DFT results

SrMnO<sub>3</sub> [No. 221] by r2SCAN+U+rVV10 fit to orders, mean field → mean-field Néel temperature T_N from energy mapping 255 K
HfSn2O6 [Pnnm] by an optimally tuned hybrid (PBE-based, with a spin-orbit correction) → calculated band gap indirectness (E<sub>dir</sub> − E<sub>g</sub>) from the optimally tuned hybrid 0.00 eV